| formula | system | functional | remark | result |
|---|---|---|---|---|
| a-In–Ga–Zn–O with cation ratio In:Ga:Zn = 4:2:3 | In atom (with a share of the trapped electrons; neighbours O at 2.13, 2.14, 2.14 and 2.32 Å; nearest metal Ga at 2.61 Å; 4.18 Å from the defect) at interstitial H (charge -1; as a hydroxyl; nearest metals Zn at 2.3 Å, Ga at 2.3 Å, Zn at 2.6 Å, Zn at 2.7 Å and In at 2.7 Å) | LAK ΔSCF on r²SCAN geometries | not checked against measurements; a learned potential made the glass; metals trap two of the electrons, and in HSE06 such forms are almost never as stable as charge +1; without the cell's charged background, about 0.2 eV higher per unit of positive charge | In 3d XPS binding energy shift vs. the mean over In atoms in the defect-free film -0.49 eV |
| phosphosilicate glass with one P to eight Si (modelled as Si32P4O74) | reaction Si-O + HF → Si-F + H-O of one molecule with one Si-O bond, lowest found in a search over such bonds | PBE0-D3(BJ) on r²SCAN+rVV10 geometries | the same calculation in r2SCAN+rVV10 missed its lab check on reaction energies; the glass is a bond-switching model | ΔE_rxn (vs. free molecule + empty glass, negative = favourable) -0.85 eV |
| clean Ru(0001) surface | C atom (in C12H13Ru; bonded to H, 2 C and Ru; C-C 1.42 to 1.46 Å, C-Ru 2.39 Å; one of 6 alike) of reacted (benzene)(1,3-cyclohexadiene)ruthenium (split into C12H13Ru (on Ru) and H (on Ru)), coverage 0.99 per nm² | PBEsol ΔSCF on r²SCAN+rVV10 geometries | not checked against measurements; other products may be lower | core-level C 1s binding-energy shift (relative to C bonded to H, 2 C and Ru in gaseous Ru(C6H6)(chd), 1.41, 1.42 and 2.24 Å from its heavy neighbours, after adding the adsorbate-free surface's work function) -0.87 eV |
| oxygen vacancy in amorphous In–Ga–Zn–O (In:Ga:Zn = 1:2:1) | mean over samples | HISS | a learned potential made the glass; not checked against measurements | migration energy for long-range transport measured from the global-minimum site, charge state +2 1.69 eV |
| monoclinic hafnium oxide | Ni substituting for Hf, charge +1, spin 1/2, about C1 symmetry, nucleus: O with 1 Ni at 1.85 Å and 2 Hf at 2.10 to 2.14 Å, 2.55 Å from the atom with the most spin | HSE06 | a lower, rearranged state exists; the ground state is unsure | oxygen-17 hyperfine interaction tensor eigenvalue closest to zero -0.57 MHz; principal component of A(¹⁷O) with the second-largest magnitude -1.54 MHz; largest-magnitude principal value of the ¹⁷O hyperfine tensor -23.0 MHz; core-polarization contribution to the ¹⁷O isotropic hyperfine coupling constant 5.50 MHz |
| one N atom replacing one O atom in amorphous In-Ga-Zn oxide (In:Ga:Zn atomic ratio 2:1:2) | at an O site originally bonded to Ga at 1.94 Å, Zn at 1.98 Å, Zn at 1.99 Å, In at 2.22 Å | HISS | a learned potential made the glass; not checked against measurements, and a related check on crystals missed; one site in one model; includes a lasting rearrangement of the glass | transition level (1+/1−) below Ec 1.14 eV; transition level (1+/1−) above Ev 2.15 eV |
| O-deficient site (V_O) with 2 F added, close to the a-Al2O3/a-In3GaZn2O8 interface | 0.4 Å into the amorphous Al2O3 from interface 2 | r2SCAN | one site in one model; a nearby site is lower; a lower state of another sort isn't counted; includes a wider rearrangement of the stack; a lower structure may be missing; not checked against measurements | energy required to remove 2 F as free atoms, with EF at the VBM of amorphous In3GaZn2O8 7.38 eV; energy required to remove 2 F as free atoms, with EF at the mid-gap of amorphous In3GaZn2O8 8.56 eV; −ΔE for the capture of 2 free F atoms, EF at the CBM of a-In3GaZn2O8 9.74 eV |
| single gas-phase pair of neutral Sr atoms | lowest electronic state found, relative to the separate atoms | scalar-relativistic Hartree-Fock | not checked against measurements | E_int at R = 1.3 Å 75.76 eV; E_int at R = 1.4 Å 54.96 eV; E_int at R = 1.5 Å 40.40 eV; E_int at R = 1.6 Å 30.21 eV; E_int at R = 1.8 Å 17.49 eV; E_int at R = 2 Å 10.55 eV |
| [Hg(H2O)6]²⁺ + C2H2N3⁻ = [Hg(C2H3N3)(OH)(H2O)]⁺ + 4 H2O (aqueous) | ligand, in any protonation state: 1,2,4-triazole | LC-ωPBE-D3(BJ)/SMD//B3LYP-D4 with no outer waters | the same calculation in ωB97M-V/SMD missed its lab check; the method's mean absolute error on like measurements is 8.8 log units | common logarithm of the equilibrium binding constant at 25 °C 27.2 |
| metal-ferroelectric-metal stack of (111)-oriented Pca2_1 Hf0.5Zr0.5O2 and N-terminated VN(111) at zero bias | 6 cation planes thick, ordered alloy, rock-salt VN strained to fit the film, abrupt single-domain model, polarization counted from cubic fluorite | r²SCAN+rVV10 | not checked against measurements | mean bulk cation–anion polar displacement along the out-of-plane direction 0.17 Å |
| an isolated pair of neutral Mo and Tc atoms | lowest electronic state found, head-on collision, by centre-of-mass energy | scalar-relativistic CCSD(T) | not checked against measurements; less sure, as one determinant describes the pair poorly | minimum approach distance at an energy of 1 eV 1.627 Å; minimum approach distance at an energy of 3 eV 1.575 Å |
| intermediate for Si-Sn bond breaking in SiGeSn wet etching by aqueous F⁻ (cluster model SiH2(OH)-SnH3) | 3 further explicit waters, etchant at 1 mol/L, direct path with no adduct; at this point: with the bond broken and a new group on the center | B3LYP-D4/C-PCM | - | distance between the central Si and the leaving Sn 4.450 Å; length of the new Si-F bond 1.635 Å; bond angle between the newly attached and departing groups 166 ° |